First-principles data

Calculations on SO$_{2}$ (space group Aea2) (pressurized to 3 GPa) with PET-OMAD-S+D3(BJ) (machine-learned potential) yield a lowest zone-center optical phonon frequency (negative if imaginary) of 79.37 1/cm.